Simulation summary

r²SCAN gives TiGeO4 (I-4) (+1.5% biaxial strain in the (001) plane) a calculated bandgap energy of 4.70 eV.

PBEsol+DMFT predicts that NiLiNaRbO₂ (I4̄m2) (in the KNaLiNiO₂ lattice) has a largest long-lived d-shell local moment in the paramagnetic state of 0.992 Bohr magnetons and an instantaneous d-shell moment (maximum over sites) of 1.152 Bohr magnetons.

r²SCAN predicts that Au₇Al intermetallic (Fm3̄m) has a volume of 17.2 Å³/atom.

PET-OMat-S (machine-learned potential) predicts that SrPdNiSi₅ (strontium palladium nickel silicide) (Imm2) has a lowest optical-branch frequency at the BZ center (negative for an imaginary mode) of -90.88 cm-1.

GGA-PBEsol gives MoCo₃ intermetallic (I4/mmm) a N(E) within ~0.2 eV of E_F of 1.002 states/eV per atom, a mean magnitude of the group velocity on the Fermi surface of 2.540 10⁵ m/s, a spin polarization near the Fermi level of -11.76 % and a maximum atom-resolved spin moment of 0.954 Bohr magnetons.

r²SCAN predicts that Ru₃FeSc₂C₂P₂ (Cm) ((100) biaxial strain, ε = -1.6%) has a calculated bandgap energy of 0.00 eV.

r²SCAN predicts that Zr₄HfAlN₆ (zirconium hafnium aluminum nitride) (C2/m) has an elastic Debye temperature θ_D of 537.6 K.

PET-MAD-S 1.6 (machine-learned potential) predicts that YRu₃Si₂ (yttrium ruthenium silicide) (P6/mmm) ((101̄0) biaxial strain, ε = -1%) has a volume of 15.7 Å³/atom.

HSE predicts that MgS (magnesium sulfide) (Cmcm) has a calculated bandgap energy of 3.89 eV.

r2SCAN+rVV10 predicts that SnPtS₄ (tin platinum sulfide) (C2/m) has a calculated E_g (direct) of 1.784 eV.

r2SCAN-L predicts that Y₂Li₂In intermetallic (P4/mbm) (in the Y₂Cu₂In lattice) has a N(E) within ~0.2 eV of E_F of 1.227 states/eV per atom.

HSE06+D3 gives Ge₁₀H₁₆O₅ (P1) (at 2 GPa) a calculated bandgap energy of 4.00 eV.